Formula; System; Functional; Remark; Result
excess boron atom in a-TiSi; in one cell, at the highest saddle of the easiest endless path, with nearby atoms Si 1.96, Ti 2.06, Ti 2.21, Ti 2.28, Ti 2.33 Å away; r2SCAN meta-GGA; "a learned potential made the glass; no mode is imaginary here, as the unstable one also moves the host"; "vibrational frequency of B in the fixed host (lowest of three modes) 273 cm⁻¹; vibrational frequency of B in the fixed host (middle of three modes) 473 cm⁻¹; vibrational frequency of B in the fixed host (highest of three modes) 740 cm⁻¹"
gallium nitride GaN; substitutional Be on the Ga site next to substitutional Ca on the Ga site, total magnetization (μB): 1 for q = +1, 0 for q = 0; HSE06 hybrid DFT; "from an extrapolated curve; such barriers missed their lab check, and real ones can be far lower"; "Marcus capture barrier (electron capture at charge +1) 0.79 eV; Marcus capture barrier (hole capture at charge 0) 0.08 eV"
the aqueous oxidation of the Si-H bond of Si(OH)-H on an edge of a ten-atom cage cut from silicon and capped with H, as on a (100) face (a cluster model of silicon) by H2O2 with NH3; 3 further explicit waters, etchant at 1 mol/L, its parts already together, multistep oxidation; PBE0-D3(BJ)/SMD//B3LYP-D4; "this method missed its lab check; the change with temperature is unreliable"; log10 of the Eyring rate per bond in s⁻¹ (80 °C, 1 mol/L of preassociated etchant) 1.4
amorphous multicomponent oxide with In, Ga and Zn cations in a mole ratio of 2:1:2; "Zn atom (bonded to 3 O; to 4 O without the defect; 2.31 Å from the defect) at an O vacancy (charge 0; the missing O was bonded to 2 In and 1 Zn; nearest metals In at 1.9 Å, Zn at 2.3 Å, Zn at 2.6 Å, In at 2.7 Å and Zn at 3.2 Å)"; r2SCAN meta-GGA; "such values missed their lab check; a learned potential made the glass; it may ionize in a larger cell"; "quadrupole coupling C_Q of ⁶⁷Zn 49.0 MHz; field-gradient asymmetry η 0.24"
amorphous multicomponent oxide with In, Ga and Zn cations in a mole ratio of 1:1:2; "O atom (bonded to 2 In, 1 Ga and 1 Zn; 3.75 Å from the defect) at interstitial H (charge -1; as a hydroxyl; nearest metals Zn at 2.4 Å, Zn at 2.4 Å, Zn at 2.5 Å, Zn at 2.8 Å and In at 2.9 Å)"; r2SCAN meta-GGA; "not checked against measurements; a learned potential made the glass; it may ionize in a larger cell; metals trap two of the electrons, and in HSE06 such forms are almost never as stable as charge +1; includes a lasting rearrangement of the glass; without the cell's charged background, about 0.2 eV higher per unit of positive charge; with the core hole its sign may differ"; "initial-state O 1s binding-energy shift (relative to its element's mean in the defect-free film) 0.07 eV; initial-state O 1s binding-energy shift (relative to the same atom without the defect) 0.01 eV"
glassy As2Se3; reaction Se-Se + H2 → Se-H + H-Se of one molecule with one Se-Se bond, at one 2.37 Å bond picked for a low product, with the attacked Se bonded to 1 Se and 1 As, and the leaving Se to 1 Se and 1 As at an angle of 97° to the bond; r2SCAN on r2SCAN+rVV10 geometries; "barely checked against measurements; a learned potential made the glass; other bonds change too; probably about 0.2 eV too low, to judge by coupled cluster on molecules"; "transition-state energy (relative to the free gas and the empty glass) 1.93 eV; activation barrier (from the molecule's lowest state beside the bond) 1.62 eV"
amorphous In-Ga-Zn oxide (In:Ga:Zn = 1:4:1); "O atom (of a hydroxyl; neighbours Ga at 2.02 Å (which has 5 O), In at 2.17 Å (6 O), Zn at 2.23 Å (4 O); H at 0.969 Å; 0.97 Å from the defect) at interstitial H (charge -1; as a hydroxyl; nearest metals Ga at 2.5 Å, Zn at 2.7 Å, In at 2.7 Å, Ga at 3.0 Å and In at 3.0 Å)"; r2SCAN ΔSCF; "a learned potential made the glass; it may ionize in a larger cell; metals trap two of the electrons, and in HSE06 such forms are almost never as stable as charge +1; includes a lasting rearrangement of the glass; without the cell's charged background, about 0.2 eV higher per unit of positive charge"; core-level O 1s binding-energy shift (relative to its element's mean in the defect-free film) 1.52 eV
bare Co(0001); reaction SiH2Cl2 → SiH2Cl* + Cl* (dissociative adsorption), 0.84 nm² cell; RPBE//r2SCAN+rVV10; not checked against measurements; reaction energy (from the separated reactants to the product) -1.04 eV